DFT results

With rev-vdW-DF2, we obtain for orthorhombic Cr₂Te₂BrI (Pmm2, orthorhombic) (FM) a cell volume per atom of 28 Å³/atom.

With GW (G₀W₀@HSE06), we obtain for trigonal cobaltic chloride (P3̄1m, trigonal) (remark: doubtful: differences from other cells or methods may come from unequal k-meshes, smearings or other settings) a calculated direct gap E_g,dir of 4.699 eV.

With PET-MAD-S 1.6 (machine-learned potential), we obtain for rhombohedral MoTi₃C₃N (R3m, rhombohedral) (remark: without LO-TO splitting) a highest Γ-point phonon frequency of 665 cm^-1.

Calculations on KAlSeTe (I212121) with GGA-PBEsol yield a cell volume per atom of 32 Å³/atom.

With GW (G₀W₀@HSE06), we obtain for Sn3Ti2SSe9 (P3m1) (on the lattice of Sn3Zr2SSe9) a calculated band-gap energy of 1.1 eV.

With PET-OMAD-S (machine-learned potential), we obtain for Ta2NbAl5 (I4/mmm) a Voigt–Reuss–Hill shear modulus of 77.14 GPa, a Young's modulus E in the Hill approximation of 194.1 GPa, a second-order elastic constant C11 of 198.7 GPa, a second-order elastic constant C12 of 132.7 GPa, a second-order elastic constant C13 of 76.58 GPa and a second-order elastic constant C33 of 236.2 GPa.

With GGA-PBEsol, we obtain for orthorhombic Pd₅DyGe₂ (Immm, orthorhombic) a D(E) averaged from about 0.2 eV below to about 0.2 eV above E_F of 1.245 states/eV per atom, a spin polarization near E_F of -72.85 % and a largest single-site spin moment (m_max) of 4.566 Bohr magnetons.

Calculations on monoclinic Bi₄Sc₂Ba₃ (C2/m, monoclinic) ((100)-plane biaxial strain: -1.5%) with r²SCAN yield a strain energy of 3.088 meV atom⁻¹ and an avg. in-plane stress (+ = tension) of -0.772 GPa.